Calculated properties

C8H4N2O2 (P21/c) by r2SCAN+rVV10 → C$_{11}$ 42.3 GPa, C$_{12}$ 12.0 GPa, C$_{13}$ 18.2 GPa, C$_{22}$ 20.1 GPa, C$_{23}$ 6.3 GPa, C$_{33}$ 32.4 GPa
Ba4Si23 (Pm-3n) by r2SCAN meta-GGA → C$_{11}$ 148 GPa, C$_{12}$ 48.0 GPa, C$_{44}$ 39.6 GPa